Q³ α-cristobalite SiO₂(101) surface (4.9 SiOH nm⁻²), band of the Si-O stretch of O bonded to Hf and Si (mixed with the Hf-O stretch of O bonded to Hf and Si; one mode per cell) at the reacting site before the step O-Hf(C5H5)2Cl* + H2O → O-Hf(C5H5)2(OH)* + HCl (earlier: HfCp2Cl2 binds at O-H and loses Cl as HCl), cell area 1.6 nm²
functional: rev-vdW-DF2
bond length averaged over the stretching bonds: 1.616 Å

cubic In₂O₃, tin–zinc complex (Sn_In–Zn_In), net charge 0, two In sites with In–O bond lengths of 2.13–2.23 Å (×6) and 2.18 Å (×6) respectively
functional: r2SCAN meta-GGA
remark: such values missed their lab check
initial-state ΔE_B(O 1s), defective minus perfect crystal, for a single atom 3.6 Å from the defect centre (lower signed value of 2 site types there): -0.34 eV
mean O 1s BE shift vs. defect-free bulk in the initial-state approximation (2 atoms 3.6 Å from the defect centre, higher-valued of 2 groups at this distance): 0.30 eV

AlN, gallium–hafnium complex (Ga_Al–Hf_Al), charge 0, spin 1/2, about C1 symmetry, nucleus: Al with 4 N at 1.87 to 1.90 Å, 5.34 Å from the atom with the most spin
functional: DD-PBE0 on HSE06 geometries
remark: the isotropic part lacks core polarization
²⁷Al isotropic hyperfine coupling constant: 24.5 MHz
axial part b of the aluminum-27 hyperfine interaction (A∥ = A_iso + 2b): 1.20 MHz

Si-O bond breaking by H₃PO₄ in the water-solvated Si(CH₃)(OH)₂-OSiH₃ cluster model of a low-permittivity organosilicate, 6 additional explicit water molecules, 1 M etchant, associative mechanism
functional: PBE0-D3(BJ)/SMD//B3LYP-D4
remark: this method missed its lab check; the change with temperature is unreliable
decadic logarithm of the Eyring–Polanyi rate per bond in s⁻¹ at 80 °C with etchant at 1 mol dm⁻³: 0.7
decadic logarithm of the Eyring–Polanyi rate per bond in s⁻¹ at 160 °C with etchant at 1 mol dm⁻³: 1.1

monoclinic ZrO2 (space group P21/c), Ti on Zr's site next to interstitial F, charge -2, spin 1/2, about C1 symmetry, nucleus: Ti with 7 O at 1.97 to 2.44 Å, part of the defect and with the most spin
functional: HSE06 hybrid DFT
atomic spin population (Voronoi partitioning): 0.903 electrons
integrated s spin density inside the atomic PAW sphere: 0.006 electrons
PAW-sphere p spin population of the atom: 0.007 electrons
d-projected spin magnetization within the atom's PAW sphere: 0.862 electrons

SiH3SiH2 adsorbed on Ru/Si-terminated CsCl-type RuSi(110) precovered with 3.1 PF3 per nm², 0.97 nm² cell
functional: RPBE//rev-vdW-DF2
remark: the same calculation in rev-vdW-DF2 missed its lab check on clean surfaces; an adsorbate has partly split
formation energy ΔE_f with respect to gaseous SiH₄ and H₂: -0.65 eV

a-GaZnO (Ga:Zn = 1:2), O atom (neighbours Ga at 1.89 Å (which has 3 O), Zn at 1.91 Å (4 O), Zn at 2.01 Å (4 O); 3.41 Å from the defect) at an O vacancy holding one H (charge -1; as H on metal; the missing O was bonded to 1 Ga and 3 Zn; nearest metals Ga at 1.7 Å, Zn at 1.9 Å, Zn at 2.1 Å, Zn at 2.3 Å and Ga at 3.5 Å)
functional: HSE06 ΔSCF on r2SCAN geometries
remark: not checked against measurements; a learned potential made the glass; metals trap two of the electrons, and in HSE06 such forms are almost never as stable as charge +1; without the cell's charged background, about 0.2 eV higher per unit of positive charge
O 1s core-level binding energy shift relative to the O average in the defect-free film: -0.80 eV

GaN, beryllium–calcium complex (Be_Ga–Ca_Ga), charge -1, spin 1/2, about C1 symmetry, nucleus: Be with 4 N at 1.79 to 1.81 Å, part of the defect, 1.8 Å from the atom with the most spin
functional: HSE06 hybrid DFT
⁹Be hyperfine tensor principal value of least absolute size: 2.54 MHz
intermediate-magnitude principal ⁹Be hyperfine value: 5.24 MHz
largest-magnitude principal ⁹Be hyperfine value: 6.01 MHz

InAl3As4 (space group P-43m), Ta on Al's site, an ordered alloy
functional: HSE06 hybrid DFT
ZPL position for electron capture by a center of charge +1: 1.12 eV
Franck–Condon shift for electron capture at charge +1: 0.12 eV
mean phonon energy E_ph for capture of an electron by the +1 charge state: 30 meV
Huang–Rhys factor (lower bound) for electron capture in the +1 charge state: 4.0
classical energy barrier to non-radiative electron capture by the defect in charge state +1: 2.07 eV
emission peak energy for radiative electron capture in charge state +1: 1.00 eV

a-MgAl₂O₄, one Ne atom, at one cell's bottleneck, in a ring of 5 Al, 1 Mg and 6 O atoms, centred 1.8 Å from the nearest atom of the undisturbed glass, closest contact Ne to Mg 2.08 Å, at the transition state
functional: r2SCAN+rVV10
remark: a learned potential made the glass
guest harm. vib. freq. (highest, glass fixed): 420 cm⁻¹
2nd highest guest harmonic frequency in the frozen-host approximation: 310 cm⁻¹

4H-SiC, interstitial rhodium atom, 4H polytype, charge 0, spin 1/2, about C1 symmetry, nucleus: Si with 4 C at 1.85 to 2.03 Å and 1 Rh at 2.26 Å, 1.97 Å from the atom with the most spin
functional: PBEsol on HSE06 geometries
atomic spin population (Voronoi partitioning): 0.009 electrons

SiGe (F-43m) at a substitutional N doping level of 2.2×10²⁰ cm⁻³ (Ge-site dopant fraction x = 0.926%), ordered alloy, neutral dopants in a periodic supercell, undoped r2SCAN lattice parameters, 3m site symmetry, without SOC
functional: TASK on r2SCAN geometries
remark: not checked against measurements; the conduction band edge is ill-defined
shift due to doping of the lowest-lying minority-spin state of the split conduction band minimum (CBM): -0.127 eV
spectral weight carried by the lowest level split from the bottom of the conduction band, for minority spin: 23 %
energy shift on doping of the second-lowest component of the split conduction band minimum in the minority-spin channel: 0.002 eV
minority-spin spectral weight of the second-lowest level of the split conduction band edge: 47 %
shift upon doping of the third-lowest split CB-edge level, spin-minority: 0.108 eV
spectral weight of the third-lowest level into which the conduction band edge splits, minority spin: 27 %

corundum (Al₂O₃), hafnium–oxygen complex (Hf_Al–Oᵢ), charge state +2, C1 symmetry
functional: RPBE at r2SCAN's lattice
O–O bond length at the defect: 1.396 Å

hexagonal La₂O₃, germanium–yttrium complex (Ge_La–Y_La), charge 0, spin 1/2, about Cs symmetry, nucleus: Y with 7 O at 2.24 to 2.55 Å, part of the defect, 3.41 Å from the atom with the most spin
functional: PBEsol on HSE06 geometries
remark: this charge is never the stable one; the isotropic part lacks core polarization
isotropic HFCC of ⁸⁹Y: -3.11 MHz
A_dip(⁸⁹Y) (A∥ = A_iso + 2A_dip): -0.10 MHz

vapor-phase conversion of GaF₃ and SiCl₃ into GaF₂ and SiCl₃F by an abstraction mechanism
functional: PW6B95-D3(BJ)//ωB97X-D3(BJ)
heat of reaction ΔH at 298 K: -131.0 kJ mol⁻¹

cubic Y2O3 (space group Ia-3), Al on Y's site next to interstitial O, charge 0, on the Y site with 6 O at 2.25 to 2.33 Å, atom: Y with 7 O at 2.23 to 2.46 Å, 2.5 Å from the defect
functional: r2SCAN ΔSCF
remark: such values missed their lab check, which had only other elements
Y 3d BE shift referenced to the same crystallographic site in the pristine host: -0.06 eV
Y 3d core-level binding energy shift relative to the average over Y sites in the perfect crystal: -0.09 eV
Y 3d initial-state CLS vs. the equivalent site in defect-free bulk: -0.06 eV
core-hole screening component of the yttrium 3d XPS chemical shift vs. the same crystallographic site in the defect-free crystal: 0.00 eV

a-InZnO (In:Zn = 2:1), O atom (of a hydroxyl; neighbours Zn at 2.14 Å (which has 5 O), In at 2.17 Å (6 O), In at 2.22 Å (6 O); H at 0.980 Å; 0.98 Å from the defect) at interstitial H (charge +1; as a hydroxyl; nearest metals In at 2.6 Å, In at 2.6 Å, Zn at 2.7 Å, Zn at 2.8 Å and Zn at 3.0 Å), spectrum broadened by 1 eV, photon energies calibrated using the experimental ZnO peak
functional: r2SCAN with half a core hole
remark: not checked against measurements; a learned potential made the glass; includes a lasting rearrangement of the glass
absolute height of the 1st of 2 peaks in the oxygen K-edge absorption spectrum: 1.18 Mb
maximum cross-section σ_max of O K-edge absorption peak 2 of 2: 1.10 Mb

reaction Ir(hfac)(CO)2* → Ir(CF3C(O)CC(CF3)O)(CO)2* + H* on Ir(211) precovered with 5.5 H per nm², 1.82 nm² cell, hfac: hexafluoroacetylacetonate
functional: harmonic transition-state theory on rev-vdW-DF2
remark: this method missed its lab check on clean surfaces' barriers; may be too fast, as any rise to the separated fragments isn't counted
log10(k_1/s⁻¹), forward step, T = 200 °C: 0.5
log10(k_1/s⁻¹), forward step, T = 300 °C: 2.7
log10(k_1/s⁻¹), forward step, T = 400 °C: 4.3
log₁₀ of the reaction probability per gas-surface collision at 300 °C, without blocking by the layer: 0.0

step HCOOH* → HCOO* + H* on DMPD-precovered Ru(10-15) (1.2 DMPD/nm²), 1.69 nm² cell, dmpd: 2,4-dimethylpentadienyl
functional: optB88-vdW//rev-vdW-DF2
remark: the same calculation in rev-vdW-DF2 missed its lab check on clean surfaces' barriers; any barrier to entering the layer is left out
apparent activation barrier, referenced to the gas-phase reactant: -0.91 eV

monoclinic HfO2(001) on amorphous SiO2, O vacancy (charge -1; spin moment 1 μB; 0.8 Å into the monoclinic HfO2 from the interface; nearest its centre are Hf at 1.7 Å, Hf at 1.8 Å and O at 2.5 Å) in a stack
functional: PBEsol on HSE06 geometries
remark: atoms' shifts narrowly missed their lab check; one small model of the interface
defect-induced O 1s XPS binding energy shift in the initial-state approximation, averaged over 3 atoms located 3.7 Å from the center of the defect: -0.28 eV
initial-state Si 2p XPS shift produced by the defect at a single atomic site 3.7 Å from its center: -0.28 eV

Si, gold–lithium complex (Au_Si–Liᵢ), charge state 0, C_3v symmetry
functional: RPBE at r2SCAN's lattice
remark: the ground state's spin is unsure
mean bond length d_Li–Si from the defect Li to its 3 nearest Si atoms (64-atom host supercell, 1×1×1 k-mesh): 2.462 Å

HCOO adsorbed on Rh(111) precovered with 3.0 PF3 per nm², 1.01 nm² cell
functional: RPBE//rev-vdW-DF2
remark: the same calculation in rev-vdW-DF2 missed its lab check on clean surfaces
formation energy E_f with respect to gaseous H₂O, CH₄ and H₂: 2.09 eV
change in adsorption energy relative to the clean surface (positive = weaker binding): 0.08 eV

cleavage of the Si–O bond in Si(CH₂CH₂CF₃)(CH₃)₂-OSiH₃ (a model cluster for a silylated oxide or low-k dielectric) by aqueous HF₂⁻, 1 M etchant, 3 more waters treated explicitly, direct channel with no intermediate adduct, distinct from the lowest-lying path found
functional: ωB97M-V/SMD//B3LYP-D4
remark: this method missed its lab check
Gibbs free energy barrier at 25 °C (largest rise from the reactants or any preceding minimum): 88.9 kJ mol⁻¹

gas-phase conversion of Ta(CH₃O)₃(NH₂)₂ to Ta(CH₃O)₂(NH₂)₃ via protonolysis by NH₃ with release of CH₃OH
functional: transition-state theory with Eckart tunneling on ωB97M-V//ωB97X-D3(BJ)
remark: this method missed its lab check on rates
log10 k_HPL at 100 °C (k in cm³/molecule/s): -19.5
log10 k_HPL at 200 °C (k in cm³/molecule/s): -18.2
log10 k_HPL at 300 °C (k in cm³/molecule/s): -17.3
log10 k_HPL at 400 °C (k in cm³/molecule/s): -16.6